| Formula | Space group | System | Theory | Remark | Result | experimental value |
|---|---|---|---|---|---|---|
| La2PtGe | P4/mmm | - | r²SCAN | - | ΔEf -1.0 eV atom⁻¹ | - |
| GaSb-I | - | - | r2SCAN+rVV10 | - | magnetic moment 0.0 Bohr magnetons per atom | - |
| Li₂PtBi | F4̄3m | - | r2SCAN+rVV10 | - | magnetic moment 0.0 Bohr magnetons per atom | - |
| VO(BO₃) | P3 | - | r²SCAN | - | ΔEf -2.4 eV atom⁻¹ | - |
| La₂Pt₂H | Amm2 | - | r2SCAN+rVV10 | - | volume per atom 20 Å^3/atom | - |
| F\|Ge2\|F at +3% strain with 15×10¹² electrons per cm² | - | - | r²SCAN | - | Stark-induced change in the band gap -10 meV | - |
| LiInSe₂ | R3̄m | - | r²SCAN | - | magnetic moment 0.0 Bohr magnetons per atom | - |
| ZrCd3 | Pm-3m | - | PBE | - | ΔEf -0.1 eV atom⁻¹ | - |
| HfSeS | P21/m | - | r2SCAN+rVV10 | - | magnetic moment 0.0 Bohr magnetons per atom | - |
| Ba₃SrMg₂Te₂O₁₂ | R3m | - | HSE06 | - | volume per atom 13 Å^3/atom | - |
| Si: silicon with 1 C and 2 H added, structure a73453 | - | - | Our DFT code (PBEsol) | - | energy referenced to the starting point 1.77 eV | - |
| CdSnP₂S₆ | P3̄1c | - | r²SCAN | - | calculated electronic band gap 2.0 eV | - |
| ScOF | Fddd | - | HSE06 | - | bulk modulus K at the HSE06 level 164 GPa; shear modulus (HSE06) 77 GPa; elastic modulus E at the HSE06 level 200 GPa | - |
| Sr8Ti7GeO24 | R-3 | - | r²SCAN | - | D_calc 5.25 g/cm^3; E_hull (compound itself excluded from the hull) 3 meV atom⁻¹; crystal binding energy relative to isolated atoms 6.31 eV atom⁻¹ | - |
| Pt/Ru/BaZrO₃ (BO₂ termination, ε = −2%, Ti-modified oxide surface) | - | - | PBEsol slabs in finite fields | - | dead-layer EOT 0.535 Å of SiO₂; capacitor equivalent oxide thickness teq 1.50 Å | - |
| CrCl₂ | P4̄m2 | - | r2SCAN+rVV10 | - | ΔEf -1.3 eV atom⁻¹ | CrCl2 (Pnnm): formation enthalpy -395 kJ/mol (298 K) |
| BiCuTeSe | P6₃mc | (213̄0)-oriented surface | r2SCAN+rVV10 | - | surface energy 0.4 J/m² | - |
| ErThAl₄ | P6/mmm | - | r²SCAN | 4f moments left out | magnetic moment 0.0 Bohr magnetons per atom | - |
| Th₂VN₃ | Immm | - | r²SCAN | - | D_calc 10.41 g/cm^3; crystal binding energy relative to isolated atoms 6.84 eV atom⁻¹; density of states at the Fermi level 0.19 per eV per atom | - |
| Cs₂PdCl₂F₂ | Cmmm | - | HSE06 | - | calculated lowest direct bandgap 3.49 eV | - |
| PbF₄ | I4₁/amd | - | optB86b-vdW | - | ΔEf -1.9 eV atom⁻¹ | PbF4 (I4/mmm): formation enthalpy -225.1 kcal/mol, or -1.952 eV/atom (single crystal, 298 K) |
| YInSe₂ | R3̄m | - | HSE06 | - | calculated lowest direct bandgap 2.10 eV | - |
| Pt₃B₁₂S₈ | R3̄m | - | r²SCAN | - | D_calc 5.33 g/cm^3; crystal binding energy relative to isolated atoms 5.32 eV atom⁻¹ | - |
| H2N–Si–CH2–Si(O)(O)–NH2 dimers at −1% strain | - | - | PBE | - | steric and strain contribution to the energy 1.04 eV per dimer; electron removal energy 3.84 eV | - |
| 10^18.5 cm⁻³ Be-doped BP from growth at 1100 °C and anion share 0.3 | - | - | VASP (PBEsol) | - | log₁₀ of the hole density in cm⁻³ 18.28; common logarithm of the compensating charge per cubic centimetre 12.01; supersaturation in energy terms -0.525 eV | - |
| TbNiHg | Cmcm | - | PBEsol | - | ΔEf -0.5 eV atom⁻¹ | - |
| GdNiAl₄ | Cmcm | - | r²SCAN | - | ΔEf -0.6 eV atom⁻¹ | - |
| Hf2Pd | I4/mmm | (001) surface | r²SCAN | - | surface energy 1.8 J/m² | - |
| C dopant in Al₁₄Ga₃₁In₃N₄₈ under an applied strain of −0.8% | - | - | Our DFT code (r2SCAN, Freysoldt) | - | depth of the (+/−) level -0.109 eV; correlation energy (U) 0.325 eV; optical ionisation energy 0.995 eV | - |
| 3R-WSe₂ | R3m | - | optB86b-vdW | - | interlayer slip barrier per unit area 1.72 meV/Å^2; energy barrier for interlayer sliding at the more resistant gap if two exist 1.72 meV/Å^2 | - |
| SiO2: α-quartz with 1 C, 1 Na and 1 O added, in charge state +1, structure b5cb3b | - | - | Our DFT code (PBEsol) | - | energy referenced to the starting point 0.49 eV | - |
| HfN electrode on a bilayer dielectric of 2.2-nm-thick HfO₂ and 0.7-nm-thick SiO₂ with 2 carbon and 1 nitrogen atoms in the oxygen plane | - | - | Our DFT code (r2SCAN) | - | threshold gate voltage -0.0138 V; log₁₀ Jg -4.23 A/cm²; effective work function 4.20 eV | - |